First-principles data

According to PBE+D3(BJ), CsRbO₂ [Pmmn] (1 + 1 superlattice) has a calculated band gap Eg of 1.90 eV.
According to PET-MAD-S 1.6 (machine-learned potential), NbWAl₁₀ [P321] (2 + 2 superlattice) has a VRH shear modulus G of 67.02 GPa, a VRH-averaged elastic modulus E of 167.7 GPa, a Hill-averaged Poisson ratio of 0.251, a vL (polycrystal) of 6.431 km s⁻¹, an aggregate shear-wave velocity VS of 3.708 km s⁻¹ and a Debye temperature (elastic) of 491.4 K.
According to PET-OMat-S (machine-learned potential), ZrWSn₂Se₈ [C2/m] has a Debye temperature (elastic) of 189.3 K.
At the DFT-PBEsol level, AuNiPdSn [P3m1] shows a DOS within ~0.4 eV of EF of 0.512 states/eV per atom.
According to MACE-MPA-0 (machine-learned potential), Bi₂O₂S (bismuth oxysulfide) [I4/mmm] has a formation energy from the elements of -1.10 eV/atom.
According to rSCAN, a free-standing 2D crystal of ZrS₂ (zirconium disulfide) (two layers, parallel, S over a deeper S) has an E_vac − E_CBM of 5.44 eV.
At the MACE-MPA-0 (machine-learned potential) level, CuPt-ordered Ga₂PAs shows a formation energy from the elements of -0.39 eV/atom.
At the DFT-PBEsol level, Si₃Sn [P3m1] shows a mean atomic volume of 23.3 Å³ per atom.
At the DFT-r2SCAN level, PtPdTe₂SeS [Pm] (2 + 2 superlattice) shows a DOS within ~0.4 eV of EF of 0.331 states/eV per atom.
According to DFT-PBEsol, CaPbCl₄ [R3̄m] (2 + 2 superlattice) has a mean atomic volume of 26.0 Å³ per atom.
At the DFT (LDA) level, a free-standing 2D crystal of MnBi₂Te₄ (two layers, parallel, Te over Te) shows a maximum site-projected spin moment of 4.007 μ_B.
At the DFT-PBEsol level, In2AlGaAs2P2 [Pmm2] (1 + 1 superlattice) shows a mean nearest-neighbour (NN) distance of gallium for a coordination number of 4 of 2.432 Å.